Simulation summary

r2SCAN meta-GGA gives trigonal BiBr9Cs3Sb (P3m1, no. 156) (remark: doubtful: it includes the strain energy of another functional's geometry) a ΔE_mix vs. P-3m1 Cs3Bi2Br9 and P-3m1 Cs3Sb2Br9 of -0.187 meV/atom.